Calculated properties

Calculations on the (0 1 0) face of orthorhombic CdHg2SeTe2 [Cmc2_1] (3.9-Å-thick slab) with HSE12s yield a calculated band gap of 1.88 eV.